Simulation summary

orthorhombic ordered KMg$_{0.5}$Zn$_{0.5}$AuSe$_2$ (space group C222, orthorhombic) was studied in MS1 (remark: doubtful: the cell and its end members may not have kept one structure), where its KMgAuSe$_2$–KZnAuSe$_2$ mixing energy (P2/c endmembers as reference) equals 7.349 meV/atom.